Simulation summary

Crystal  Case  Functional  Remark  E<sub>max</sub>(proposed path) − E(gas-phase reactant) [eV]
HCl(ad) → Cl(ad) + H(ad) on the Si-terminated Mo<sub>3</sub>Si(110) slab pre-dosed with 11.8 N per nm²  slab area 1.35 × 10⁻¹⁴ cm² per cell  r²SCAN+rVV10//rev-vdW-DF2  the same calculation in rev-vdW-DF2 missed its lab check on clean surfaces' barriers; the layer has a lower arrangement that the search missed; the surface itself rearranges; counts from the reactant's rearranged layer; the top may be too high, as its layer is in a higher form than the reactant's; may include a further rebuilding of the surface; the barrier may be far too high, as the top wasn't joined to the reactant; any barrier to entering the layer is left out; no saddle, as the path falls straight to the products  0.14
the reaction Zn(Me-amd)(C2H5)* → Zn(C2H5)* + Me-amd* on Co(0001)  Me-amd: N,N'-dimethylacetamidinate  optB88-vdW//rev-vdW-DF2  the same calculation in rev-vdW-DF2 missed its lab check; no saddle, as the path falls straight to the products; a reactant or product has no intact minimum  -2.29
elementary step *HBr → *Br + *H on the Hf/N-terminated (100) surface of HfN  -  r²SCAN+rVV10//rev-vdW-DF2  the same calculation in rev-vdW-DF2 missed its lab check; probably too high; no saddle, as the path falls straight to the products; a reactant or product has no intact minimum  -0.65
reaction Ru(cymene)(chd)* → Ru(cyclo[CH2CHCHCHCHCH])(cymene)* + H* on Ru(10-15) precovered with 11.8 H per nm²  1.69 nm² cell, chd: 1,3-cyclohexadiene, cymene: p-cymene  r²SCAN+rVV10//rev-vdW-DF2  the same calculation in rev-vdW-DF2 missed its lab check on clean surfaces' barriers; no saddle, as the path falls straight to the products  -4.09
the reaction Si2H6* → 2 SiH3* on Si-terminated TaSi2(10-12) precovered with 6.5 I per nm²  1.53 nm² cell  rev-vdW-DF2  this method missed its lab check on clean surfaces' barriers; the surface itself rearranges; the layer rearranges into a higher form than its reference, and a lower one may exist; the search may have missed a lower arrangement of the layer; any barrier to entering the layer is left out; no saddle, and the path may rise further  1.29
surface decomposition of SiH<sub>2</sub>I<sub>2</sub>* to SiHI<sub>2</sub>* + H* on the Si termination of NbSi<sub>2</sub>(10-12)  -  rev-vdW-DF2  this method missed its lab check; the barrier may be far too high, as the top wasn't joined to the reactant; it probably has a faster way to split; no saddle, as the path falls straight to the products; further bonds break past the saddle  -1.12
the reaction SiH2F2* → SiHF2* + H* on Rh(100)  -  optB88-vdW//rev-vdW-DF2  the same calculation in rev-vdW-DF2 missed its lab check; it probably has a faster way to split; no saddle was found on the path; a reactant or product has no intact minimum  -0.27
surface reaction SiHCl<sub>3</sub>_ad → SiHCl<sub>2</sub>_ad + Cl_ad on Si-terminated MoSi<sub>2</sub>(112) (tetragonal phase) in the presence of 19.4 coadsorbed Mo per nm²  slab area 1.24 × 10⁻¹⁴ cm² per cell  optB88-vdW//rev-vdW-DF2  the same calculation in rev-vdW-DF2 missed its lab check on clean surfaces' barriers; no saddle was found on the path; further bonds break past the saddle  -0.93
the reaction Co(CH2CHCH2)(CO)3* → Co(CH2CHCH2)(CO)2* + CO* on Si-terminated CoSi2(111) precovered with 8.1 Cl per nm²  1.49 nm² cell  r²SCAN+rVV10//rev-vdW-DF2  the same calculation in rev-vdW-DF2 missed its lab check on clean surfaces' barriers; the layer rearranges into a higher form than its reference, and a lower one may exist; the barrier may be far too high, as the top wasn't joined to the reactant; any barrier to entering the layer is left out; no saddle, as the path falls straight to the products  0.03
reaction SiH3N(CH3)2* → N(CH3)2* + SiH3* on Si-terminated C54-TiSi2(111) precovered with 3.7 N(CH3)2 per nm²  slab area 1.36 × 10⁻¹⁴ cm² per cell  rev-vdW-DF2  this method missed its lab check on clean surfaces' barriers; the layer rearranges into a higher form than its reference, and a lower one may exist; the barrier may be far too high, as the top wasn't joined to the reactant; no saddle, as the path falls straight to the products  0.70
reaction Al(CH3CH(CH2)CH3)3* → Al(CH3CH(CH2)CH3)2* + CH3CH(CH2)CH3* on Al-terminated θ-CuAl2(001) precovered with 1.1 iPr-amd per nm²  1.83 nm² cell, iPr-amd: N,N'-diisopropylacetamidinate  r²SCAN+rVV10//rev-vdW-DF2  the same calculation in rev-vdW-DF2 missed its lab check on clean surfaces' barriers; the layer rearranges into a higher form than its reference, and a lower one may exist; the barrier may be far too high, as the top wasn't joined to the reactant; any barrier to entering the layer is left out; no saddle, as the path falls straight to the products  -0.49
dissociation of adsorbed IrCl3 into adsorbed IrCl2 and adsorbed Cl on the Si-terminated (011) surface of IrSi (b < a < c setting) precovered with 12.7 H per nm²  in-plane cell area 1.57 nm²  RPBE//rev-vdW-DF2  the barrier may be too high, as the path starts above the reactants' lowest state; no saddle, and the path may rise further  -1.65
the reaction RuF5* → RuF4* + F* on Ru/Si-terminated CsCl-type RuSi(110) precovered with 10.3 H per nm²  0.97 nm² cell  RPBE//rev-vdW-DF2  the barrier may be far too high, as the path may not begin at the reactant's lowest pose; the layer rearranges into a higher form than its reference, and a lower one may exist; the barrier may be far too high, as the top wasn't joined to the reactant; no saddle, as the path falls straight to the products  -2.38
BH<sub>3</sub>(ads) → BH<sub>2</sub>(ads) + H(ads) on Ir(111) with 1.9 nm⁻² of preadsorbed hexafluoroacetylacetonate  1.61 nm² cell, hfac: hexafluoroacetylacetonate  RPBE//rev-vdW-DF2  any barrier to entering the layer is left out; no saddle was found on the path  -1.67
formation of Rh(CO)<sub>2</sub>* and Cl* from RhCl(CO)<sub>2</sub>* on the Al/Rh-terminated RhAl(110) slab with CH<sub>3</sub> preadsorbed at a surface density of 5.9 nm⁻²  slab area 1.01 × 10⁻¹⁴ cm² per cell  optB88-vdW//rev-vdW-DF2  the same calculation in rev-vdW-DF2 missed its lab check on clean surfaces' barriers; any barrier to entering the layer is left out; no saddle, as the path falls straight to the products; the top lies below the separated reactants or products  -2.73
Co(CH<sub>2</sub>CHCH<sub>2</sub>)(CO)<sub>3</sub>* → Co(CH<sub>2</sub>CHCH<sub>2</sub>)(CO)<sub>2</sub>* + CO* on the Co/Si-terminated CoSi(100) surface with 20.5 preadsorbed Co atoms/nm²  slab area 1.56 × 10⁻¹⁴ cm² per cell  optB88-vdW//rev-vdW-DF2  the same calculation in rev-vdW-DF2 missed its lab check on clean surfaces' barriers; the barrier may be far too high, as the top wasn't joined to the reactant; no saddle, as the path falls straight to the products  -3.54